First-principles data

non-crystalline SiO₂ with 4.1 surface OH groups per square nanometer, reaction Ru(tmm)(CO)3 → Ru(tmm)(CO)2* + CO (Ru(tmm)(CO)3 = tricarbonyl(trimethylenemethane)ruthenium) at a full inhibitor layer of octylphosphonic acid (bound by OctPO3H2 + OH* → PC8H18O3* + H2O; 4.1 per nm²), less one molecule per cell,, lateral cell area 1.45 nm², under 10 Pa of gas by transition-state theory on r2SCAN+rVV10 (remark: not checked against measurements; a higher saddle may lie on the way; from a constrained structure, not a true saddle; one patch of a glass that a learned potential made; the reference layer relaxed to a lower form; the slab has a lower form; with estimated vibrations) → log10(A / s⁻¹) for the reaction from the adsorbed state at 250 °C 11.9, log10 of the forward rate constant from the adsorbed state (s⁻¹) at 250 °C -10.5
bare Ru(0001), reaction Ru(tmm)(CO)3 → Ru(tmm)(CO)2* + CO* (Ru(tmm)(CO)3 = tricarbonyl(trimethylenemethane)ruthenium) at a full inhibitor layer of pinacolborane (bound by HBpin → BC6H12O2* + ½ H2; 2.5 per nm²), 1.57 nm² cell, gas at 10 Pa by transition-state theory on r2SCAN+rVV10 (remark: not checked against measurements; from a constrained structure, not a true saddle; the inhibitors move aside, over an unknown barrier; the top may be a constrained point on the way into the layer; with estimated vibrations) → log10(A / s⁻¹) for the reaction from the adsorbed state at 250 °C 12.8, log10 of the forward rate constant from the adsorbed state (s⁻¹) at 250 °C -14.5
non-crystalline Al₂O₃ with 7.2 surface OH groups per square nanometer, reaction O-H* + Ru(EtCp)(NC4H4) → O-Ru(NC4H4)* + EtCpH (Ru(EtCp)(NC4H4) = (ethylcyclopentadienyl)(pyrrolyl)ruthenium), lateral cell area 1.11 nm², under 10 Pa of gas by transition-state theory on r2SCAN+rVV10 (remark: this method missed its lab check on sticking probabilities; a lower path may exist; one patch of a glass that a learned potential made; the slab has a lower form) → log10(A / s⁻¹) for the reaction from the adsorbed state at 250 °C 11.7, log10 of the forward rate constant from the adsorbed state (s⁻¹) at 250 °C -13.3
non-crystalline HfO₂ with 6.7 surface OH groups per square nanometer, reaction O-H* + HfCl4 → O-HfCl3* + HCl at a full inhibitor layer of pinacolborane (bound by HBpin + H* → BC6H12O2* + H2; 3.3 per nm²), lateral cell area 1.19 nm², under 10 Pa of gas by transition-state theory on r2SCAN+rVV10 (remark: not checked against measurements; from a constrained structure, not a true saddle; one patch of a glass that a learned potential made; the true top may be higher; with estimated vibrations) → log10(A / s⁻¹) for the reaction from the adsorbed state at 250 °C 11.4, log10 of the forward rate constant from the adsorbed state (s⁻¹) at 250 °C -5.1
bare TiN(100), reaction InMe3 → InMe2* + Me* (InMe3 = trimethylindium) at a full inhibitor layer of butanethiol (bound by BuSH → C4H9S* + ½ H2; 5.6 per nm²), less one molecule per cell,, 1.78 nm² cell, gas at 10 Pa by transition-state theory on r2SCAN+rVV10 (remark: not checked against measurements; from a constrained structure, not a true saddle; its electronic state is in doubt; the inhibitors move aside, over an unknown barrier; the reference layer relaxed to a lower form; the top may be a constrained point on the way into the layer; with estimated vibrations) → log10(A / s⁻¹) for the reaction from the adsorbed state at 250 °C 11.2, log10 of the forward rate constant from the adsorbed state (s⁻¹) at 250 °C 3.2
bare W(110) slab, reaction [C2H5S]* + HfCl4 → Cl* + [C2H5S]HfCl3 at a full inhibitor layer of diethyl disulfide (bound by Et2S2 → 2 C2H5S*; 2.7 per nm²), lateral cell area 1.48 nm², under 10 Pa of gas by transition-state theory on r2SCAN+rVV10 (remark: not checked against measurements; from a constrained structure, not a true saddle; with estimated vibrations) → log10(A / s⁻¹) for the reaction from the adsorbed state at 250 °C 11.3
bare TiC(100), reaction Ru(EtCp)2 → C14H17Ru* + H* (by C-H scission; Ru(EtCp)2 = bis(ethylcyclopentadienyl)ruthenium), 1.21 nm² cell, gas at 10 Pa by transition-state theory on r2SCAN+rVV10 (remark: this method missed its lab check on sticking probabilities; crowded by its periodic images; with estimated vibrations) → log10(A / s⁻¹) for the reaction from the adsorbed state at 250 °C 12.7, log10 of the forward rate constant from the adsorbed state (s⁻¹) at 250 °C 4.2
hydroxylated wurtzite ZnO(0001), with 5.6 bridging OH per nm², reaction O-H* + HfCl4 → O-HfCl3* + HCl at a full inhibitor layer of aniline (bound by aniline + OH* → C6H6N* + H2O; 4.9 per nm²), 1.44 nm² cell, gas at 10 Pa by transition-state theory on r2SCAN+rVV10 (remark: not checked against measurements; a higher saddle may lie on the way; from a constrained structure, not a true saddle; the polar slab has an unscreened field; with estimated vibrations) → log10(A / s⁻¹) for the reaction from the adsorbed state at 250 °C 11.6
bare Mo(110), reaction MoO2Cl2 → MoO2Cl* + Cl* at a full inhibitor layer of butyltrihydroxysilane (bound by Si(nBu)(OH)3 → SiC4H11O3* + ½ H2; 5.2 per nm²), 1.54 nm² cell, gas at 10 Pa by transition-state theory on r2SCAN+rVV10 (remark: not checked against measurements; from a constrained structure, not a true saddle; the adsorbed precursor is ionized, so this holds only at about one per cell; the inhibitors move aside, over an unknown barrier; the reference layer relaxed to a lower form; the top may be a constrained point on the way into the layer; with estimated vibrations) → log10(A / s⁻¹) for the reaction from the adsorbed state at 400 °C 11.5, log10 of the forward rate constant from the adsorbed state (s⁻¹) at 400 °C -5.7
Si(100)(2×1) saturated with one NH₂/H pair per dimer (all NH₂ on one side of the row), reaction N-H* + HfCl4 → N-HfCl3* + HCl, lateral cell area 1.18 nm², under 10 Pa of gas by transition-state theory on r2SCAN+rVV10 (remark: this method missed its lab check on sticking probabilities; with estimated vibrations) → log10(A / s⁻¹) for the reaction from the adsorbed state at 250 °C 12.7, log10 of the forward rate constant from the adsorbed state (s⁻¹) at 250 °C 1.9
Ge(100)-(2×1), with one H on each dimer atom, reaction Ge-H* + MoOCl4 → Ge-MoOCl3* + HCl, 1.28 nm² cell, gas at 10 Pa by transition-state theory on r2SCAN+rVV10 (remark: this method missed its lab check on sticking probabilities; an electron probably moves on adsorption; the path was followed in a higher electronic state; with estimated vibrations) → log10(A / s⁻¹) for the reaction from the adsorbed state at 250 °C 12.3, log10 of the forward rate constant from the adsorbed state (s⁻¹) at 250 °C 3.1
bare Cu(111), reaction Ru(dmpd)2 → Ru(dmpd)* + dmpd* (Ru(dmpd)2 = bis(2,4-dimethylpentadienyl)ruthenium) at a full inhibitor layer of butanethiol (bound by BuSH → C4H9S* + ½ H2; 6.1 per nm²), 1.48 nm² cell, gas at 10 Pa by transition-state theory on r2SCAN+rVV10 (remark: not checked against measurements; a surface atom is drawn up, over an unknown barrier; from a constrained structure, not a true saddle; with estimated vibrations) → log10(A / s⁻¹) for the reaction from the adsorbed state at 250 °C 14.4, log10 of the forward rate constant from the adsorbed state (s⁻¹) at 250 °C -27.9
Si₀.₅Ge₀.₅(100) terminated with OH on the Si atom and H on the Ge atom of every dimer, on alternate sides of the row, reaction O-[C3H9Si]* + MoCl5 → O-MoCl4* + [C3H9Si]Cl at a full inhibitor layer of (dimethylamino)trimethylsilane (bound by SiMe3(NMe2) + H* → SiC3H9* + C2H7N; 3.3 per nm²), less one molecule per cell,, lateral cell area 1.22 nm², under 10 Pa of gas by transition-state theory on r2SCAN+rVV10 (remark: not checked against measurements; an electron may have moved between the precursor and the surface; one random arrangement of the alloy; with estimated vibrations) → log10(A / s⁻¹) for the reaction from the adsorbed state at 400 °C 11.6, log10 of the forward rate constant from the adsorbed state (s⁻¹) at 400 °C -5.6
Cu₂O(100) with 5.6 bridging OH per nm² (a model of copper's native oxide), carrying the product of O-H* + MoO₂Br₂ → O-MoO₂Br* + HBr, reaction MoO2Br* + H2 → MoHOBr(OH)*, lateral cell area 1.43 nm², under 10 Pa of gas by transition-state theory on r2SCAN+rVV10 (remark: not checked against measurements; a lower path may exist; the path was followed in a higher electronic state; with estimated vibrations) → log10(A / s⁻¹) for the reaction from the adsorbed state at 250 °C 10.2, log10 of the forward rate constant from the adsorbed state (s⁻¹) at 250 °C -3.8
amorphous MoO₃ with an OH density of 4.1 nm⁻², as a model of native Mo oxide, reaction [C5H5N]* + Ru(tmm)(CO)3 → [C5H5N]Ru(tmm)(CO)2* + CO (Ru(tmm)(CO)3 = tricarbonyl(trimethylenemethane)ruthenium) at a full inhibitor layer of pyridine (bound by pyridine → C5H4N* + H*; 2.0 per nm²), less one molecule per cell,, lateral cell area 1.46 nm², under 10 Pa of gas by transition-state theory on r2SCAN+rVV10 (remark: not checked against measurements; a structure isn't fully relaxed; from a constrained structure, not a true saddle; one patch of a glass that a learned potential made; with estimated vibrations) → log10(A / s⁻¹) for the reaction from the adsorbed state at 250 °C 13.2, log10 of the forward rate constant from the adsorbed state (s⁻¹) at 250 °C -10.9
wurtzite CoO(0001) with 5.7 bridging OH per nm² (a model of cobalt's native oxide), reaction [C4H9S]* + MoO2Cl2 → Cl* + [C4H9S]MoO2Cl at a full inhibitor layer of butanethiol (bound by BuSH + OH* → C4H9S* + H2O; 5.7 per nm²), less one molecule per cell,, 1.40 nm² cell, gas at 10 Pa by transition-state theory on r2SCAN+rVV10 (remark: not checked against measurements; from a constrained structure, not a true saddle; its electronic state is in doubt; the top may be a constrained point on the way into the layer; with estimated vibrations) → log10(A / s⁻¹) for the reaction from the adsorbed state at 400 °C 12.2, log10 of the forward rate constant from the adsorbed state (s⁻¹) at 400 °C 4.8
bare cubic TaN(100), distorted, reaction Ru(EtCp)(dmpd) → C14H19Ru* + H* (by C-H scission, with the H going to the surface's N; Ru(EtCp)(dmpd) = (2,4-dimethylpentadienyl)(ethylcyclopentadienyl)ruthenium), 1.54 nm² cell, gas at 10 Pa by transition-state theory on r2SCAN+rVV10 (remark: this method missed its lab check on sticking probabilities; a higher saddle may lie on the way; a structure isn't fully relaxed; crowded by its periodic images; its electronic state is in doubt; the adsorbed molecule has a nearly broken bond; the ideal slab's distortion is peculiar to this cell; with estimated vibrations) → log10(A / s⁻¹) for the reaction from the adsorbed state at 250 °C 12.8, log10 of the forward rate constant from the adsorbed state (s⁻¹) at 250 °C -2.2
bare Rh(111), reaction MoCl5 → MoCl4* + Cl* at a full inhibitor layer of butanethiol (bound by BuSH → C4H9S* + ½ H2; 7.0 per nm²), 0.99 nm² cell, gas at 10 Pa by transition-state theory on r2SCAN+rVV10 (remark: not checked against measurements; a structure isn't fully relaxed; a surface atom is drawn up, over an unknown barrier; from a constrained structure, not a true saddle; r2SCAN+rVV10's magnetism here may be an artefact; the adsorbed precursor is ionized, so this holds only at about one per cell; with estimated vibrations) → log10(A / s⁻¹) for the reaction from the adsorbed state at 400 °C 11.6, log10 of the forward rate constant from the adsorbed state (s⁻¹) at 400 °C -22.5